DFT results

When the reaction [C4H9S]* + HfCl4 → Cl* + [C4H9S]HfCl3 at a full inhibitor layer of butanethiol (bound by BuSH + OH* → C4H9S* + H2O; 3.8 per nm²), less one molecule per cell, on HfO₂(-111) (monoclinic, hydroxylated, terminal OH 2.3/nm², bridging OH 2.3/nm²) (1.31 nm² cell) is calculated with ωB97M-V//r2SCAN+rVV10 (remark: not checked against measurements), the E(separated products) − E(separated reactants) is 0.69 eV.
When HfCl4 adsorbed on a full inhibitor layer of (tert-butyl)(dimethylamino)dimethylsilane (bound by SiMe2(tBu)(NMe2) + H* → SiC6H15* + C2H7N; 2.1 per nm²) on non-crystalline SiO₂ with 4.1 surface OH groups per square nanometer (1.45 nm² cell) is calculated with transition-state theory on rev-vdW-DF2//r2SCAN+rVV10 (remark: not checked against measurements; one patch of a glass that a learned potential made; the slab has a lower form; with estimated vibrations), the Arrhenius activation energy of molecular desorption at 250 °C is 0.53 eV, the log10 of the molecular desorption rate constant in s⁻¹ at 150 °C is 11.4 and the log10 of the molecular desorption rate constant in s⁻¹ at 250 °C is 12.6.
We ran rev-vdW-DF2//r2SCAN+rVV10 on the reaction Hf(OiPr)4 → Hf(OiPr)3* + OiPr* (Hf(OiPr)4 = tetraisopropoxohafnium) at a full inhibitor layer of aniline (bound by aniline → C6H6N* + ½ H2; 2.7 per nm²) on clean W(110) (1.48 nm² cell) (remark: not checked against measurements) and found that its E_TS relative to the separated reactants is 0.46 eV, its barrier height measured from the adsorbed state is 1.64 eV, its E_TS(inhibited) − E_TS(uninhibited), each at its best site is 3.36 eV and its ΔE_rxn (separated reactants → adsorbed products) is -0.34 eV.
When the reaction N-H* + Ru(dmbd)(CO)3 → N-Ru(CO)3(dmbd·H)* (Ru(dmbd)(CO)3 = tricarbonyl(2,3-dimethylbutadiene)ruthenium) on TiN(111) slab with NH groups filling all the positions that would continue the N sublattice (0.93 nm² cell, gas at 10 Pa) is calculated with transition-state theory on optB88-vdW//r2SCAN+rVV10 (remark: r2SCAN+rVV10 missed its lab check on sticking probabilities; a structure isn't fully relaxed; crowded by its periodic images; the path was followed in a higher electronic state; with estimated vibrations), the log10 of the rate constant from the adsorbed state in s⁻¹ at 250 °C is -4.6.
When the reaction Ru(EtCp)2 → Ru(EtCp)* + EtCp* (Ru(EtCp)2 = bis(ethylcyclopentadienyl)ruthenium) on bare Ru(10-10) (0.92 nm² cell, gas at 10 Pa) is calculated with transition-state theory on r2SCAN+rVV10 (remark: this method missed its lab check on sticking probabilities; a higher saddle may lie on the way; crowded by its periodic images; its electronic state is in doubt; r2SCAN+rVV10's magnetism here may be an artefact; the adsorbed molecule has a nearly broken bond; the product can fall back, so it assumes a further step that takes 1 s; the saddle may be that of another motion; with estimated vibrations), the lg(r_net / s⁻¹) per site, competing pathways excluded, T = 150 °C is 2.7, the lg(r_net / s⁻¹) per site, competing pathways excluded, T = 250 °C is 2.2, the lg(r_net / s⁻¹) per site, competing pathways excluded, T = 350 °C is 1.9 and the lg(r_net / s⁻¹) per site, competing pathways excluded, T = 450 °C is 1.6.
We ran optB88-vdW//r2SCAN+rVV10 on HfCl4 adsorbed on a full inhibitor layer of 1-hexene (bound by BuCHCH2 → C6H11* + ½ H2; 2.7 per nm²) on clean Cu(111) (1.48 nm² cell) (remark: not checked against measurements) and found that its non-dissociative adsorption energy (negative if bound) is -0.74 eV.